Relaxed structures from a DFT study of Mn on Ga's site at the threading edge (a-type) dislocation in GaN (P63mc)

They can include metastable forms and reference structures, such as a clean host or a free molecule. Learned potentials proposed many of the starting structures, and made any amorphous part.

The defect in the dipole's cell (Ga339MnN340, charge +2, net moment 2 μB), relaxed in r2SCAN:
680
Lattice="27.1075 0 -0.0001 1.6682 27.6389 -0.0003 0 0 10.3674" pbc="T T T"
Ga 19.433 0.183 0.002
Ga 22.787 0.19 0.004
Ga 16.041 0.343 0.001
Ga 26.207 0.356 0.005
Ga 2.506 0.53 0.002
Ga 12.645 0.54 0
Ga 5.902 0.687 0.001
Ga 9.262 0.695 0.001
Ga 24.445 2.939 -0.001
Ga 0.715 3.084 0
Ga 4.131 3.274 0
Ga 7.592 3.454 0.001
Ga 3.349 8.721 0
Ga 22.738 16.598 0.002
Ga 25.668 16.846 0.003
Ga 1.535 17.148 0.002
Ga 4.572 17.332 0.001
Ga 21.376 19.511 0.001
Ga 26.966 19.862 0.025
Ga 2.931 20.037 0.003
Ga 6.061 20.146 0
Ga 28.211 22.686 0.009
Ga 4.356 22.831 0.001
Ga 22.76 25.037 0.019
Ga 19.293 25.214 0.006
Ga 26.279 25.277 0.017
Ga 2.563 25.436 0.004
Ga 15.895 25.42 0.001
Ga 5.921 25.579 0
Ga 9.239 25.63 0
Ga 12.55 25.574 -0.001
Ga 25.096 22.611 0.13
N 24.117 19.471 1.639
N 21.162 8.379 1.945
N 24.303 8.399 1.945
N 18.033 8.451 1.945
N 27.422 8.516 1.944
N 14.942 8.601 1.944
N 3.356 8.736 1.939
N 11.93 8.816 1.933
N 6.18 9.143 1.897
N 9.123 9.201 1.889
N 19.652 11.2 1.936
N 22.716 11.156 1.936
N 25.774 11.241 1.936
N 16.622 11.356 1.939
N 1.672 11.456 1.937
N 13.631 11.562 1.937
N 4.603 11.772 1.926
N 10.699 11.837 1.923
N 7.644 11.927 1.921
N 21.199 13.937 1.926
N 24.229 13.953 1.925
N 18.201 14.106 1.934
N 27.215 14.177 1.933
N 15.22 14.323 1.937
N 3.071 14.458 1.935
N 12.241 14.539 1.933
N 6.109 14.628 1.933
N 9.191 14.653 1.932
N 22.721 16.639 1.908
N 19.761 16.828 1.926
N 25.677 16.864 1.928
N 16.799 17.082 1.939
N 1.526 17.169 1.94
N 4.564 17.344 1.939
N 13.796 17.271 1.938
N 7.65 17.416 1.939
N 10.741 17.39 1.938
N 21.35 19.508 1.915
N 18.456 19.82 1.937
N 26.999 19.871 1.947
N 2.946 20.045 1.943
N 15.425 19.998 1.941
N 6.066 20.147 1.944
N 12.336 20.118 1.943
N 9.207 20.171 1.944
N 20.577 22.438 1.943
N 17.305 22.646 1.95
N 19.435 0.152 1.972
N 22.784 0.156 1.972
N 16.042 0.314 1.966
N 26.2 0.316 1.967
N 2.501 0.496 1.965
N 12.646 0.513 1.965
N 5.9 0.667 1.969
N 9.26 0.678 1.97
N 17.81 2.927 1.962
N 21.122 2.873 1.962
N 24.443 2.912 1.963
N 0.714 3.053 1.963
N 14.449 3.08 1.962
N 4.13 3.244 1.968
N 11.043 3.281 1.968
N 7.59 3.451 1.982
N 19.513 5.629 1.955
N 22.767 5.613 1.955
N 16.248 5.722 1.957
N 26.044 5.678 1.957
N 2.267 5.832 1.963
N 12.934 5.891 1.962
N 5.683 6.101 1.977
N 9.521 6.169 1.974
N 24.955 22.463 1.959
N 28.201 22.659 1.959
N 4.357 22.816 1.954
N 14.07 22.798 1.952
N 7.604 22.893 1.953
N 10.839 22.885 1.952
N 22.758 24.99 1.991
N 19.287 25.189 1.972
N 26.259 25.221 1.975
N 2.558 25.401 1.963
N 15.891 25.397 1.962
N 5.918 25.556 1.961
N 9.237 25.613 1.961
N 12.549 25.556 1.961
Ga 22.77 18.422 2.531
Ga 25.629 18.695 2.529
Ga 19.457 2.012 2.592
Ga 22.784 2.013 2.593
Ga 16.097 2.156 2.592
Ga 26.16 2.152 2.594
Ga 2.457 2.33 2.596
Ga 12.707 2.351 2.595
Ga 5.888 2.518 2.6
Ga 9.291 2.533 2.599
Ga 21.134 4.718 2.59
Ga 17.861 4.772 2.589
Ga 24.416 4.754 2.59
Ga 0.632 4.883 2.593
Ga 14.553 4.914 2.59
Ga 4.021 5.07 2.601
Ga 11.169 5.113 2.597
Ga 7.575 5.303 2.638
Ga 19.576 7.469 2.589
Ga 22.738 7.451 2.59
Ga 25.899 7.513 2.591
Ga 1.918 7.65 2.593
Ga 16.438 7.56 2.589
Ga 13.346 7.709 2.59
Ga 4.947 7.855 2.594
Ga 10.35 7.91 2.587
Ga 21.172 10.21 2.589
Ga 24.268 10.229 2.589
Ga 18.092 10.286 2.589
Ga 27.34 10.35 2.591
Ga 15.059 10.443 2.589
Ga 3.242 10.574 2.591
Ga 12.069 10.656 2.587
Ga 6.161 10.941 2.593
Ga 9.154 10.987 2.591
Ga 19.655 13.022 2.587
Ga 22.718 12.973 2.586
Ga 25.782 13.062 2.587
Ga 16.645 13.194 2.587
Ga 1.673 13.293 2.588
Ga 13.662 13.407 2.586
Ga 4.635 13.588 2.591
Ga 10.689 13.65 2.59
Ga 7.657 13.729 2.592
Ga 21.19 15.737 2.586
Ga 24.258 15.751 2.587
Ga 18.202 15.933 2.587
Ga 27.244 16.003 2.587
Ga 15.234 16.166 2.587
Ga 3.097 16.286 2.591
Ga 6.126 16.448 2.591
Ga 12.236 16.367 2.589
Ga 9.19 16.473 2.59
Ga 19.797 18.63 2.594
Ga 16.871 18.923 2.589
Ga 1.478 19.002 2.596
Ga 13.843 19.106 2.588
Ga 4.536 19.173 2.59
Ga 7.644 19.245 2.589
Ga 10.758 19.22 2.588
Ga 18.811 21.633 2.591
Ga 26.599 21.683 2.577
Ga 15.631 21.825 2.585
Ga 2.77 21.871 2.585
Ga 12.428 21.95 2.586
Ga 6.003 21.978 2.588
Ga 9.22 22.003 2.587
Ga 24.573 24.219 2.594
Ga 20.945 24.258 2.602
Ga 17.521 24.471 2.591
Ga 28.014 24.487 2.587
Ga 4.276 24.648 2.589
Ga 14.178 24.631 2.588
Ga 7.591 24.728 2.589
Ga 10.878 24.722 2.589
Ga 22.779 26.886 2.595
Ga 19.365 27.036 2.593
Ga 26.197 27.053 2.592
Ga 2.504 27.235 2.593
Ga 15.965 27.232 2.592
Ga 5.9 27.396 2.593
Ga 12.588 27.398 2.592
Ga 9.249 27.457 2.593
Ga 7.669 8.42 2.716
Ga 21.741 21.175 2.717
N 22.755 18.397 4.446
N 21.136 4.733 4.548
N 17.862 4.788 4.548
N 24.417 4.775 4.548
N 14.556 4.937 4.55
N 19.578 7.47 4.537
N 22.739 7.456 4.537
N 25.898 7.517 4.536
N 1.914 7.648 4.532
N 16.442 7.556 4.535
N 13.356 7.7 4.529
N 4.937 7.842 4.525
N 10.37 7.891 4.518
N 7.677 8.141 4.514
N 21.172 10.205 4.53
N 24.274 10.225 4.53
N 18.086 10.274 4.53
N 27.352 10.338 4.531
N 15.051 10.423 4.531
N 3.259 10.556 4.53
N 12.058 10.634 4.527
N 6.181 10.895 4.511
N 9.141 10.944 4.506
N 19.647 13.008 4.524
N 22.722 12.966 4.523
N 25.798 13.051 4.524
N 16.632 13.172 4.528
N 1.691 13.276 4.529
N 13.646 13.382 4.529
N 4.654 13.561 4.523
N 10.675 13.623 4.521
N 7.66 13.704 4.519
N 21.185 15.724 4.512
N 24.271 15.745 4.514
N 18.195 15.913 4.524
N 27.25 15.997 4.526
N 15.225 16.143 4.53
N 3.109 16.265 4.529
N 12.226 16.345 4.529
N 6.132 16.43 4.528
N 9.187 16.456 4.527
N 19.813 18.62 4.516
N 25.622 18.716 4.472
N 16.882 18.904 4.533
N 1.472 18.987 4.537
N 13.845 19.091 4.535
N 4.535 19.162 4.536
N 7.643 19.236 4.535
N 10.757 19.209 4.535
N 26.625 21.673 4.542
N 15.653 21.824 4.547
N 2.766 21.872 4.547
N 5.999 21.982 4.545
N 9.22 22.007 4.544
N 12.435 21.951 4.544
N 19.456 2.033 4.557
N 22.788 2.037 4.557
N 16.096 2.184 4.555
N 26.164 2.187 4.554
N 2.461 2.369 4.559
N 12.705 2.383 4.558
N 5.892 2.548 4.568
N 9.289 2.559 4.568
N 0.633 4.912 4.551
N 4.026 5.107 4.562
N 11.168 5.145 4.561
N 7.588 5.323 4.596
N 22.017 21.213 4.553
N 18.882 21.63 4.555
N 20.959 24.263 4.574
N 24.569 24.29 4.56
N 17.533 24.484 4.558
N 28.014 24.514 4.558
N 14.183 24.647 4.553
N 4.275 24.67 4.553
N 7.591 24.746 4.551
N 10.88 24.737 4.551
N 22.779 26.907 4.57
N 19.367 27.061 4.561
N 26.198 27.094 4.558
N 2.507 27.271 4.557
N 15.966 27.261 4.556
N 5.903 27.425 4.558
N 12.588 27.423 4.558
N 9.25 27.481 4.558
Ga 19.432 0.183 5.185
Ga 22.787 0.191 5.188
Ga 16.039 0.346 5.185
Ga 26.207 0.357 5.188
Ga 2.506 0.531 5.186
Ga 12.644 0.541 5.184
Ga 5.903 0.688 5.185
Ga 9.262 0.696 5.184
Ga 17.809 2.95 5.181
Ga 21.122 2.894 5.182
Ga 24.445 2.939 5.183
Ga 0.715 3.084 5.183
Ga 14.451 3.105 5.181
Ga 4.132 3.275 5.184
Ga 11.045 3.308 5.181
Ga 7.592 3.454 5.185
Ga 19.515 5.637 5.178
Ga 22.766 5.623 5.179
Ga 16.255 5.728 5.176
Ga 26.039 5.69 5.178
Ga 2.259 5.842 5.177
Ga 12.944 5.894 5.173
Ga 5.686 6.109 5.176
Ga 9.514 6.179 5.171
Ga 18.035 8.441 5.179
Ga 21.162 8.374 5.179
Ga 24.301 8.394 5.18
Ga 27.419 8.506 5.181
Ga 14.95 8.585 5.179
Ga 3.349 8.721 5.184
Ga 11.943 8.799 5.179
Ga 6.214 9.101 5.172
Ga 9.102 9.16 5.168
Ga 22.717 11.143 5.179
Ga 19.646 11.183 5.179
Ga 25.782 11.226 5.181
Ga 16.615 11.335 5.179
Ga 1.681 11.439 5.181
Ga 13.627 11.542 5.178
Ga 4.624 11.75 5.179
Ga 10.687 11.817 5.178
Ga 7.648 11.913 5.179
Ga 21.192 13.915 5.18
Ga 24.24 13.934 5.18
Ga 18.186 14.082 5.178
Ga 27.231 14.16 5.181
Ga 15.205 14.299 5.178
Ga 3.093 14.438 5.181
Ga 12.227 14.52 5.18
Ga 6.12 14.617 5.181
Ga 9.189 14.643 5.181
Ga 22.718 16.621 5.16
Ga 19.748 16.806 5.181
Ga 25.685 16.861 5.171
Ga 16.786 17.058 5.179
Ga 1.547 17.151 5.186
Ga 4.576 17.333 5.184
Ga 13.785 17.253 5.181
Ga 7.653 17.41 5.182
Ga 10.736 17.38 5.182
Ga 21.365 19.506 5.156
Ga 18.463 19.803 5.185
Ga 26.996 19.86 5.184
Ga 2.95 20.041 5.19
Ga 15.429 19.986 5.183
Ga 6.068 20.147 5.184
Ga 12.337 20.113 5.182
Ga 9.208 20.171 5.182
Ga 20.653 22.425 5.193
Ga 17.329 22.65 5.181
Ga 28.218 22.689 5.195
Ga 4.359 22.833 5.185
Ga 14.077 22.806 5.182
Ga 7.606 22.905 5.183
Ga 10.842 22.895 5.182
Ga 22.758 25.037 5.202
Ga 19.288 25.221 5.19
Ga 26.281 25.279 5.201
Ga 2.565 25.438 5.188
Ga 15.892 25.423 5.185
Ga 5.922 25.58 5.184
Ga 9.24 25.631 5.183
Ga 12.549 25.575 5.183
Ga 24.083 19.392 5.309
Ga 25.114 22.617 5.308
N 26.202 0.32 7.15
N 2.502 0.497 7.149
N 12.647 0.511 7.149
N 17.81 2.927 7.146
N 21.121 2.874 7.145
N 24.443 2.913 7.147
N 0.715 3.054 7.147
N 14.45 3.079 7.146
N 19.513 5.629 7.138
N 22.767 5.613 7.139
N 16.248 5.722 7.141
N 26.044 5.678 7.141
N 2.267 5.833 7.147
N 12.934 5.891 7.146
N 18.033 8.45 7.128
N 21.162 8.379 7.128
N 24.303 8.399 7.128
N 27.422 8.517 7.128
N 14.942 8.6 7.127
N 3.356 8.737 7.123
N 11.93 8.816 7.117
N 6.18 9.143 7.081
N 9.123 9.201 7.073
N 19.651 11.198 7.12
N 22.716 11.157 7.119
N 25.774 11.243 7.12
N 16.622 11.355 7.122
N 1.67 11.46 7.122
N 13.63 11.562 7.12
N 4.603 11.772 7.11
N 10.698 11.837 7.107
N 7.644 11.927 7.105
N 21.197 13.933 7.111
N 24.229 13.957 7.109
N 18.199 14.103 7.118
N 27.21 14.188 7.119
N 15.219 14.322 7.121
N 3.07 14.459 7.118
N 12.24 14.539 7.117
N 6.108 14.628 7.116
N 9.191 14.653 7.116
N 22.714 16.635 7.083
N 19.754 16.821 7.112
N 25.665 16.905 7.109
N 16.796 17.081 7.122
N 1.526 17.171 7.123
N 4.563 17.344 7.123
N 13.794 17.271 7.122
N 7.649 17.416 7.122
N 10.741 17.39 7.122
N 21.329 19.481 7.079
N 24.055 19.617 7.14
N 18.448 19.82 7.125
N 26.997 19.871 7.121
N 2.947 20.045 7.131
N 15.422 19.998 7.125
N 6.066 20.147 7.129
N 12.335 20.118 7.127
N 9.206 20.171 7.128
N 24.972 22.49 7.131
N 17.323 22.639 7.139
N 28.204 22.66 7.145
N 4.358 22.817 7.138
N 14.076 22.796 7.137
N 7.605 22.893 7.137
N 10.841 22.885 7.137
N 2.559 25.403 7.147
N 15.895 25.394 7.146
N 5.919 25.556 7.145
N 9.238 25.613 7.145
N 12.55 25.555 7.145
N 19.436 0.152 7.155
N 22.785 0.158 7.156
N 16.044 0.311 7.15
N 5.901 0.668 7.153
N 9.261 0.678 7.153
N 4.131 3.245 7.152
N 11.044 3.281 7.151
N 7.59 3.451 7.166
N 5.683 6.102 7.161
N 9.521 6.169 7.158
N 20.63 22.409 7.155
N 22.764 24.993 7.174
N 19.296 25.18 7.157
N 26.264 25.231 7.159
Ga 22.746 18.405 7.726
Ga 19.457 2.011 7.775
Ga 22.784 2.014 7.776
Ga 16.098 2.154 7.776
Ga 26.161 2.154 7.777
Ga 2.457 2.331 7.78
Ga 12.708 2.35 7.778
Ga 5.888 2.518 7.784
Ga 9.291 2.532 7.782
Ga 21.134 4.718 7.774
Ga 17.861 4.771 7.773
Ga 24.416 4.755 7.774
Ga 0.633 4.884 7.777
Ga 14.553 4.914 7.774
Ga 4.021 5.071 7.784
Ga 11.169 5.113 7.781
Ga 7.576 5.303 7.821
Ga 19.577 7.468 7.773
Ga 22.738 7.451 7.773
Ga 25.899 7.513 7.775
Ga 16.438 7.559 7.773
Ga 1.917 7.651 7.777
Ga 13.346 7.708 7.773
Ga 4.946 7.856 7.777
Ga 10.35 7.91 7.771
Ga 21.172 10.21 7.772
Ga 24.269 10.23 7.773
Ga 18.092 10.285 7.773
Ga 15.058 10.443 7.773
Ga 27.34 10.351 7.774
Ga 3.24 10.576 7.774
Ga 12.069 10.656 7.771
Ga 6.16 10.942 7.777
Ga 9.153 10.987 7.775
Ga 19.653 13.02 7.77
Ga 22.719 12.974 7.769
Ga 25.781 13.065 7.771
Ga 16.643 13.193 7.77
Ga 1.669 13.299 7.771
Ga 13.661 13.407 7.77
Ga 4.634 13.589 7.775
Ga 10.688 13.649 7.774
Ga 7.656 13.729 7.775
Ga 21.187 15.733 7.764
Ga 24.259 15.76 7.758
Ga 18.198 15.929 7.77
Ga 27.23 16.02 7.766
Ga 15.233 16.166 7.77
Ga 3.095 16.286 7.775
Ga 6.125 16.448 7.775
Ga 12.235 16.366 7.772
Ga 9.19 16.473 7.774
Ga 19.79 18.628 7.767
Ga 25.605 18.743 7.755
Ga 16.868 18.922 7.772
Ga 1.471 19.005 7.772
Ga 13.842 19.106 7.772
Ga 4.535 19.172 7.775
Ga 7.643 19.245 7.773
Ga 10.757 19.22 7.772
Ga 18.846 21.624 7.774
Ga 26.595 21.683 7.751
Ga 15.641 21.823 7.769
Ga 2.77 21.872 7.77
Ga 12.431 21.95 7.77
Ga 6.003 21.978 7.772
Ga 9.221 22.003 7.771
Ga 20.961 24.244 7.786
Ga 24.58 24.23 7.776
Ga 17.528 24.466 7.774
Ga 28.014 24.488 7.769
Ga 4.276 24.649 7.773
Ga 14.18 24.63 7.772
Ga 7.591 24.728 7.773
Ga 10.879 24.721 7.773
Ga 22.779 26.887 7.778
Ga 19.369 27.03 7.776
Ga 26.199 27.059 7.777
Ga 2.504 27.236 7.777
Ga 15.967 27.23 7.776
Ga 5.9 27.396 7.776
Ga 12.589 27.397 7.775
Ga 9.25 27.457 7.776
Ga 7.668 8.42 7.899
Ga 21.881 21.128 7.851
N 19.456 2.033 9.741
N 22.788 2.037 9.741
N 16.097 2.182 9.738
N 26.164 2.186 9.739
N 2.461 2.368 9.742
N 12.705 2.382 9.742
N 21.136 4.733 9.732
N 17.862 4.788 9.732
N 24.417 4.775 9.732
N 0.633 4.911 9.735
N 14.556 4.936 9.734
N 4.026 5.107 9.746
N 11.169 5.144 9.744
N 19.578 7.47 9.721
N 22.739 7.455 9.721
N 25.898 7.517 9.72
N 1.914 7.648 9.716
N 16.442 7.556 9.719
N 13.356 7.699 9.713
N 4.937 7.843 9.709
N 10.37 7.891 9.702
N 7.677 8.141 9.697
N 21.171 10.204 9.714
N 24.274 10.224 9.714
N 18.087 10.275 9.714
N 27.353 10.337 9.714
N 15.051 10.423 9.714
N 3.258 10.556 9.713
N 12.058 10.634 9.71
N 6.181 10.895 9.695
N 9.141 10.944 9.69
N 19.648 13.011 9.708
N 22.722 12.964 9.706
N 25.799 13.047 9.707
N 16.633 13.173 9.712
N 1.69 13.277 9.711
N 13.646 13.382 9.713
N 4.653 13.562 9.707
N 10.675 13.623 9.705
N 7.659 13.705 9.703
N 21.198 15.732 9.695
N 24.272 15.732 9.688
N 18.201 15.915 9.708
N 27.239 16 9.706
N 15.228 16.143 9.714
N 3.102 16.268 9.714
N 12.227 16.346 9.713
N 6.129 16.431 9.712
N 9.186 16.456 9.711
N 22.803 18.387 9.68
N 19.848 18.619 9.7
N 25.553 18.697 9.723
N 16.896 18.902 9.718
N 1.433 18.987 9.72
N 13.85 19.091 9.719
N 4.521 19.161 9.721
N 7.638 19.236 9.719
N 10.757 19.21 9.719
N 22.101 21.182 9.731
N 18.906 21.622 9.737
N 26.606 21.666 9.724
N 15.662 21.821 9.73
N 2.759 21.869 9.731
N 5.996 21.981 9.729
N 9.22 22.007 9.728
N 12.438 21.951 9.728
N 24.568 24.288 9.748
N 17.538 24.48 9.741
N 28.011 24.51 9.741
N 14.185 24.645 9.736
N 4.273 24.668 9.737
N 7.59 24.745 9.735
N 10.881 24.736 9.735
N 19.37 27.055 9.744
N 26.198 27.093 9.743
N 2.506 27.269 9.741
N 15.967 27.258 9.74
N 5.903 27.424 9.742
N 12.588 27.422 9.741
N 9.25 27.48 9.742
N 5.892 2.547 9.752
N 9.289 2.558 9.752
N 7.588 5.322 9.779
N 20.971 24.252 9.757
N 22.78 26.907 9.754
Mn 24.032 19.594 10.27
Ga 17.809 2.949 10.365
Ga 21.122 2.894 10.366
Ga 14.451 3.104 10.364
Ga 11.045 3.308 10.365
Ga 19.515 5.637 10.362
Ga 22.766 5.623 10.363
Ga 16.255 5.728 10.36
Ga 26.039 5.69 10.362
Ga 2.259 5.842 10.361
Ga 12.944 5.894 10.357
Ga 5.686 6.109 10.359
Ga 9.514 6.178 10.354
Ga 18.035 8.441 10.362
Ga 21.162 8.373 10.363
Ga 24.301 8.393 10.363
Ga 27.419 8.505 10.365
Ga 14.95 8.585 10.363
Ga 11.944 8.799 10.363
Ga 6.214 9.101 10.356
Ga 9.102 9.16 10.351
Ga 22.717 11.141 10.363
Ga 19.647 11.184 10.363
Ga 25.783 11.223 10.364
Ga 16.616 11.336 10.363
Ga 1.681 11.44 10.364
Ga 13.627 11.542 10.362
Ga 4.623 11.751 10.363
Ga 10.687 11.817 10.361
Ga 7.648 11.913 10.363
Ga 21.195 13.916 10.362
Ga 24.241 13.926 10.362
Ga 18.187 14.083 10.363
Ga 27.23 14.161 10.361
Ga 15.206 14.299 10.362
Ga 3.092 14.439 10.365
Ga 12.227 14.52 10.364
Ga 6.119 14.617 10.365
Ga 9.188 14.643 10.364
Ga 19.756 16.803 10.365
Ga 16.79 17.056 10.364
Ga 13.787 17.253 10.365
Ga 7.651 17.41 10.366
Ga 10.736 17.38 10.366
Ga 18.478 19.8 10.365
Ga 15.437 19.984 10.366
Ga 12.339 20.113 10.366
Ga 9.206 20.17 10.366
Ga 20.685 22.405 10.351
Ga 17.341 22.645 10.359
Ga 14.082 22.804 10.364
Ga 7.605 22.904 10.366
Ga 10.843 22.894 10.365
